DFT results

crystal	space group	system	method	remark	result
Ta2MoVS8	Pmm2	neutral S-on-Ta antisite defect (S_Ta) (site 1 of 2), 24 atoms per supercell	HSEsol	-	cell spin magnetic moment 4.465 Bohr magnetons; maximum site-projected spin moment 1.469 Bohr magnetons
AgBC4N4	P-43m	Se atom occupying a N lattice site (Se_N), substitution level 1/16	AM05	-	cell spin magnetic moment 1 Bohr magnetons; maximum site-projected spin moment 0.338 Bohr magnetons
CdZn6S7	R3m	neutral H interstitial defect (H_i), 42 atoms per supercell	N12	doubtful: the moment doesn't fit the electron count, so bands are partly filled on this k-mesh	cell spin magnetic moment 0.836 Bohr magnetons; maximum site-projected spin moment 0.148 Bohr magnetons
Rh7Co	Fm-3m	neutral Co monovacancy (V_Co), 32 atoms per supercell	DFT-HSE06	not the ground state; doubtful	cell spin magnetic moment 13.03 Bohr magnetons
LiNbO3-type MgTiO3	-	H atom occupying an O lattice site (H_O), substitution level 1/24	SCAN+rVV10	-	cell spin magnetic moment 1 Bohr magnetons; maximum site-projected spin moment 0.763 Bohr magnetons
BeGaAlSe4	I-4	Pb atom occupying an Al lattice site (Pb_Al), substitution level 1/8	r²SCAN+D3(BJ)	doubtful: the moment doesn't fit the electron count, so bands are partly filled on this k-mesh	cell spin magnetic moment 0.750 Bohr magnetons; maximum site-projected spin moment 0.098 Bohr magnetons
Sr3AlO4H	I4/mcm	neutral Sr vacancy (10-fold site), 36-atom cell	vdW-DF2	doubtful: the moment doesn't fit the electron count, so bands are partly filled on this k-mesh	cell spin magnetic moment 1.86 Bohr magnetons; maximum site-projected spin moment 0.141 Bohr magnetons
Ga2Si2O7	P21/c	Pb substituting for Ga, 1 in 8	r²SCAN+rVV10	-	cell spin magnetic moment 1 Bohr magnetons; maximum site-projected spin moment 0.194 Bohr magnetons
CrFCl2	Immm	Se atom occupying a Cl lattice site (Se_Cl), substitution level 1/16	MVS	-	cell spin magnetic moment 1.003 Bohr magnetons; maximum site-projected spin moment 2.916 Bohr magnetons
Ga3Se2S	P3m1	Bi atom occupying a S lattice site (Bi_S) (site 2 of 2), substitution level 1/6	r²SCAN+rVV10	doubtful	cell spin magnetic moment 0.125 Bohr magnetons; maximum site-projected spin moment 0.026 Bohr magnetons
Mn2CoAl	F-43m	In substituting for Co, 1 in 8	DFT-PBEsol	doubtful	cell spin magnetic moment 16 Bohr magnetons; maximum site-projected spin moment 2.511 Bohr magnetons
ordered Zr0.5Ti0.5GeO4	Cm	neutral H interstitial defect (H_i), 36 atoms per supercell	DFT-r2SCAN	-	cell spin magnetic moment 1 Bohr magnetons; maximum site-projected spin moment 0.565 Bohr magnetons
NaLaNiWO6	P21/m	Ca atom occupying a Na lattice site (Ca_Na), substitution level 1/4	DFT-PBEsol	-	cell spin magnetic moment 7 Bohr magnetons; maximum site-projected spin moment 1.437 Bohr magnetons
MgSc2SnN4	Pmm2	neutral Sn vacancy, 32-atom cell	DFT (LDA)	doubtful: the moment doesn't fit the electron count, so bands are partly filled on this k-mesh	cell spin magnetic moment 3.47 Bohr magnetons; maximum site-projected spin moment 1.255 Bohr magnetons
Na4AgI5	R-3m	neutral I monovacancy (V_I) (site 2 of 3), 30 atoms per supercell	DFT-PBEsol	doubtful: the moment doesn't fit the electron count, so bands are partly filled on this k-mesh	cell spin magnetic moment 0.875 Bohr magnetons; maximum site-projected spin moment 0.029 Bohr magnetons
zinc blende AlSb	-	Cu atom occupying an Al lattice site (Cu_Al), substitution level 1/27	HLE16	doubtful	cell spin magnetic moment 1.976 Bohr magnetons; maximum site-projected spin moment 0.159 Bohr magnetons
Cr9Li2Si16	P1	close pair	DFT-PBEsol	doubtful: the moment doesn't fit the electron count, so bands are partly filled on this k-mesh	cell spin magnetic moment 3.873 Bohr magnetons; maximum site-projected spin moment 0.642 Bohr magnetons
MgVO2	I41/amd	Na substituting for Mg, 1 in 8	DFT-HSE06	-	cell spin magnetic moment 1 Bohr magnetons; maximum site-projected spin moment 2.584 Bohr magnetons
RaCuB2O5	C2	Al substituting for Cu, 20% Al	DFT-PBEsol	-	cell spin magnetic moment 3 Bohr magnetons; maximum site-projected spin moment 0.524 Bohr magnetons
RaAs2O6	P-31m	neutral As monovacancy (V_As), 27 atoms per supercell	DFT-PBEsol	-	cell spin magnetic moment 5 Bohr magnetons; maximum site-projected spin moment 0.569 Bohr magnetons
Ga5AlP6	P-4m2	Si atom occupying a Ga lattice site (Si_Ga) (site 3 of 3), substitution level 1/20	AK13	doubtful	cell spin magnetic moment 0.496 Bohr magnetons; maximum site-projected spin moment 0.070 Bohr magnetons
hexagonal LaBr3	-	O atom occupying a Br lattice site (O_Br), 16.7% O-doped	DFT-PBEsol	-	cell spin magnetic moment 1 Bohr magnetons; maximum site-projected spin moment 0.374 Bohr magnetons
LiNbO2	P63/mmc	Mn atom occupying a Li lattice site (Mn_Li), substitution level 1/8	r²SCAN+rVV10	-	cell spin magnetic moment 4.002 Bohr magnetons; maximum site-projected spin moment 4.210 Bohr magnetons
ordered Sr0.75Ca0.25O	Pm-3m	F atom occupying an O lattice site (F_O) (next to 6 Sr), substitution level 1/16	N12	doubtful: the moment doesn't fit the electron count, so bands are partly filled on this k-mesh	cell spin magnetic moment 0.776 Bohr magnetons; maximum site-projected spin moment 0.028 Bohr magnetons
Fr2RbLuF6	Fm-3m	O atom occupying a F lattice site (O_F), substitution level 1/18	DFT-PBEsol	-	cell spin magnetic moment 1 Bohr magnetons; maximum site-projected spin moment 0.828 Bohr magnetons
Pt3Ni2CuAl6	P2/m	Fe substituting for Ni, 1 in 4	DFT-PBEsol	doubtful	cell spin magnetic moment 1.055 Bohr magnetons
ordered Cd0.5Hg0.25Zn0.25Te	P-42m	Mn atom occupying a Zn lattice site (Mn_Zn), substitution level 1/4	r²SCAN+rVV10	-	cell spin magnetic moment 5 Bohr magnetons; maximum site-projected spin moment 4.484 Bohr magnetons
FrYO2	P63/mmc	neutral O self-interstitial (O_i), 32 atoms per supercell	r²SCAN+D3(BJ)-ATM	-	cell spin magnetic moment 2 Bohr magnetons; maximum site-projected spin moment 0.984 Bohr magnetons
SnZrCl6	R-3	Cu atom occupying a Sn lattice site (Cu_Sn), substitution level 1/4	PBEsol+SOC	-	cell spin magnetic moment 0.999 Bohr magnetons; maximum site-projected spin moment 0.478 Bohr magnetons; highest atom-resolved orbital moment m_L in absolute value 0.082 Bohr magnetons
KCr3S5	C2/m	neutral S monovacancy (V_S) (site 4 of 5), 36 atoms per supercell	DFT-r2SCAN	not the ground state	cell spin magnetic moment 38 Bohr magnetons; maximum site-projected spin moment 3.360 Bohr magnetons
Ca2CoPt3Si4	P-4m2	neutral Si monovacancy (V_Si) (site 2 of 3), 30 atoms per supercell	r²SCAN+rVV10	doubtful	cell spin magnetic moment 2.761 Bohr magnetons
ordered ZnS0.4Se0.6	Cm	Cu atom occupying a Zn lattice site (Cu_Zn) (site 3 of 3), substitution level 1/15	OFR2	doubtful	cell spin magnetic moment 0.427 Bohr magnetons; maximum site-projected spin moment 0.133 Bohr magnetons